Calculated properties

With DD-RSH-CAM, we obtain for a vanadium substitutional on tellurium in α-O2Te (space group #92) a V–O nearest-neighbour bond length for charge +1 of 1.60 Å, an off-centre displacement of the V atom at charge +1 of 0.33 Å, a V–O nearest-neighbour bond length for charge 0 of 1.70 Å, an off-centre displacement of the V atom at charge 0 of 0.41 Å, a V–O nearest-neighbour bond length for charge -1 of 1.83 Å and an off-centre displacement of the V atom at charge -1 of 0.22 Å. With HSE, we obtain for a vanadium substitutional on silicon in zircon-type O4SiZr a V–O nearest-neighbour bond length for charge +1 of 1.68 Å, an off-centre displacement of the V atom at charge +1 of 0.00 Å, a V–O nearest-neighbour bond length for charge 0 of 1.74 Å, an off-centre displacement of the V atom at charge 0 of 0.00 Å, a V–O nearest-neighbour bond length for charge -1 of 1.82 Å and an off-centre displacement of the V atom at charge -1 of 0.00 Å.